First-principles data

formula & symmetry & case & method & remark & result \\
\hline
Ge4PbC3 & P3m1 & - & HISS+SOC & - & density of states within about 0.2 eV of the Fermi energy 0.094 states/eV per atom \\
NiMoP2 & P63/mmc & - & DFT-HSE06 & - & density of states within about 0.2 eV of the Fermi energy 0.196 states/eV per atom \\
V4Mo & R-3m & P = 16 GPa & DFT-r2SCAN & - & density of states within about 0.2 eV of the Fermi energy 1.238 states/eV per atom \\
Ru2Si3 & I4/mmm & - & rev-vdW-DF2 & - & density of states within about 0.2 eV of the Fermi energy 0.755 states/eV per atom; electron spin polarization in an energy window around E_F -17.55 %; largest on-site spin moment 0.345 Bohr magnetons \\
V2Rh3 & Immm & P = 4 GPa & vdW-DF-cx & - & density of states within about 0.2 eV of the Fermi energy 1.052 states/eV per atom \\
Nb4CuSn & I422 & - & WC & - & density of states within about 0.2 eV of the Fermi energy 0.812 states/eV per atom \\
ScPdZnSn & F-43m & - & DFT-r2SCAN & - & density of states within about 0.2 eV of the Fermi energy 0.410 states/eV per atom; average v_F 6.749 10⁵ m/s; direction-averaged Drude plasma frequency 5.501 eV; (ρλ)_avg over directions 12.20 10⁻¹⁶ Ω m² \\
Nb4CP2N & P-3m1 & - & DFT-PBEsol & - & density of states within about 0.2 eV of the Fermi energy 0.444 states/eV per atom; G_H 129.5 GPa; VRH-averaged elastic modulus E 329.5 GPa; elastic modulus C11 364.9 GPa; elastic modulus C12 134.1 GPa; elastic modulus C13 198.9 GPa \\
Sr3MgO & Pm-3m & - & HISS & - & density of states within about 0.2 eV of the Fermi energy 0.525 states/eV per atom \\
MgRuIrAl & F-43m & - & r2SCAN+SOC & - & density of states within about 0.2 eV of the Fermi energy 0.770 states/eV per atom; average v_F 5.369 10⁵ m/s \\
ZnNS3 & C2/m & - & r2SCAN+rVV10+SOC & - & density of states within about 0.2 eV of the Fermi energy 0.160 states/eV per atom \\
Ni2SnIn & P4/mmm & - & OFR2 & - & density of states within about 0.2 eV of the Fermi energy 0.330 states/eV per atom; average v_F 7.072 10⁵ m/s \\
YIrGa5 & P4/mmm & - & DFT-PBEsol & - & density of states within about 0.2 eV of the Fermi energy 0.278 states/eV per atom; G_H 50.41 GPa; VRH-averaged elastic modulus E 129.8 GPa; elastic modulus C11 184.1 GPa; elastic modulus C12 43.88 GPa; elastic modulus C13 71.93 GPa \\
hexagonal diamond Sn & P63/mmc & - & DFT-r2SCAN & - & density of states within about 0.2 eV of the Fermi energy 0.029 states/eV per atom \\
SrSn2 & P-3m1 & - & DFT-PBEsol & - & density of states within about 0.2 eV of the Fermi energy 0.119 states/eV per atom; G_H 18.88 GPa; VRH-averaged elastic modulus E 48.56 GPa; elastic modulus C11 76.04 GPa; elastic modulus C12 31.24 GPa; elastic modulus C13 24.76 GPa \\
Zr2SiN & R-3m & - & DFT-r2SCAN & - & density of states within about 0.2 eV of the Fermi energy 0.488 states/eV per atom; average v_F 5.546 10⁵ m/s \\
2H-NbSe2 & P63/mmc & +4.5% shear strain between [1-100] and [0001] & HISS & - & density of states within about 0.2 eV of the Fermi energy 0.745 states/eV per atom \\
Hf2ZrRh & P4/mmm & - & DFT-r2SCAN & - & density of states within about 0.2 eV of the Fermi energy 0.870 states/eV per atom; average v_F 3.631 10⁵ m/s \\
HfNi6Sn & P-6m2 & - & AM05 & - & density of states within about 0.2 eV of the Fermi energy 0.461 states/eV per atom \\
TaTe2 & P63/mmc & on the lattice of VTe2 & r2SCAN+rVV10 & - & density of states within about 0.2 eV of the Fermi energy 0.780 states/eV per atom \\
LaRu2BGe2 & P4/mmm & - & DFT-r2SCAN & doubtful: the average over energy may be far from the value at the Fermi level itself, and can even change the other way & density of states within about 0.2 eV of the Fermi energy 0.457 states/eV per atom \\
TaMoAs2 & Imm2 & -1% biaxial strain in the (100) plane & DFT-PBEsol & - & density of states within about 0.2 eV of the Fermi energy 0.360 states/eV per atom; average v_F 4.766 10⁵ m/s; direction-averaged Drude plasma frequency 3.764 eV; (ρλ)_avg over directions 17.91 10⁻¹⁶ Ω m²; ΔE vs. the undeformed cell 3.097 meV/atom; average in-plane normal stress (+ tensile, − compressive) -3.039 GPa \\
Ta3RuCd2 & P4/mmm & - & DFT-PBEsol & - & density of states within about 0.2 eV of the Fermi energy 0.841 states/eV per atom; G_H 62.27 GPa; VRH-averaged elastic modulus E 165.8 GPa; elastic modulus C11 284.2 GPa; elastic modulus C12 95.36 GPa; elastic modulus C13 129.5 GPa \\
SrMgGa2 & R3m & - & optB86b-vdW & - & density of states within about 0.2 eV of the Fermi energy 0.529 states/eV per atom; average v_F 4.440 10⁵ m/s \\
HgAl2 & Fm-3m & on the lattice of AuAl2 & HSE12+SOC & - & density of states within about 0.2 eV of the Fermi energy 0.173 states/eV per atom; average v_F 9.280 10⁵ m/s \\
MgSc2Cd & Fm-3m & - & DFT-HSE06 & - & density of states within about 0.2 eV of the Fermi energy 0.703 states/eV per atom; average v_F 3.371 10⁵ m/s \\
Ag3In & Pmm2 & - & SCAN & doubtful: the k-mesh, or the interpolation on it, may be too coarse & density of states within about 0.2 eV of the Fermi energy 0.277 states/eV per atom \\
TiZr2Zn3 & P4/mmm & - & WC & - & density of states within about 0.2 eV of the Fermi energy 0.351 states/eV per atom \\
Mg2Pd2Ga & Immm & - & DFT (LDA) & - & density of states within about 0.2 eV of the Fermi energy 0.355 states/eV per atom \\
RhPt2Zn & Cmmm & -3% (001) biaxial strain & DFT (LDA) & - & density of states within about 0.2 eV of the Fermi energy 0.760 states/eV per atom; average v_F 4.930 10⁵ m/s; ΔE vs. the undeformed cell 37.63 meV/atom; average in-plane normal stress (+ tensile, − compressive) -13.98 GPa \\
SnCu & P6/mmm & - & TPSS & - & density of states within about 0.2 eV of the Fermi energy 0.395 states/eV per atom; energy difference ΔE with respect to the P63/mmc phase 74.37 meV/atom \\
Y4FeRuNi2 & I4/mmm & - & DFT-r2SCAN & - & density of states within about 0.2 eV of the Fermi energy 0.396 states/eV per atom \\